Calculated properties

(-111) facet of monoclinic HfO2 hydroxylated to 2.3 terminal and 2.3 bridging OH sites per nm², band of the Hf-O stretch of O bonded to two Hf and Ru (the lower in wavenumber of 2 such; one mode per cell) at the reacting site after the step O-H* + RuCp2 → O-Ru(C5H5)* + CpH, cell area 1.3 nm² | r2SCAN+rVV10 (remark: the product may have lower forms; less sure, as it couples to atoms that were held) | share of the named motion in the band: 20 %
gas-phase dissociation La(NMe2)2(OH) → La(NMe2)2 + OH | ωB97M-V//ωB97X-D3(BJ) (remark: not checked against measurements) | bond dissociation energy at 0 K: 5.28 eV